DFT-r2SCAN predicts that Cu₂KS₃ (Cmcm) has a formation energy from the elements of -0.6 eV per atom. DFT-PBEsol gives HfZr4N5 (R-3m) a formation energy from the elements of -1.9 eV per atom. DFT-r2SCAN gives IrNi₃Ho₂ (R3̄m) a formation energy from the elements of -0.6 eV per atom. r2SCAN+rVV10 predicts that MnP-type iridium monosilicide has a formation energy from the elements of -0.7 eV per atom. In experiments on it, the formation enthalpy is -128 kJ/mol (298 K). r2SCAN+rVV10 predicts that Mg₂La₂Sb₃ (C2/m) has a formation energy from the elements of -1.0 eV per atom. DFT-r2SCAN gives AuZn₁₆Si₁₅O₄₈ (P1) a formation energy from the elements of -2.3 eV per atom. DFT-HSE06 predicts that ScMg₂SbO₆ (R3) has a formation energy from the elements of -2.6 eV per atom. DFT-r2SCAN gives FeMn₄Ge₃ (P3̄1m) a formation energy from the elements of -0.2 eV per atom. HSE06+D3 gives GaZnAsS (R3m) a formation energy from the elements of -0.7 eV per atom. r2SCAN+rVV10 predicts that CoCaOTe (P6₃mc) has a formation energy from the elements of -1.6 eV per atom. r2SCAN+D4 gives Sb₂PSe₂ (C2/m) a formation energy from the elements of -0.2 eV per atom. DFT-r2SCAN predicts that Cr₃N₂ (R3̄c) has a formation energy from the elements of -0.5 eV per atom. DFT-r2SCAN gives Ni₂Mg₃La₃ (C2/m) a formation energy from the elements of -0.2 eV per atom. DFT-r2SCAN predicts that aluminum (P6₃/mmc) has a formation energy from the elements of 0.2 eV per atom. r2SCAN+rVV10 gives Al₇Ga₈BiAg₁₆Te₃₂ (I4̄) a formation energy from the elements of -0.3 eV per atom. r2SCAN+rVV10 predicts that InNi₂BiO₆ (R3) has a formation energy from the elements of -1.3 eV per atom.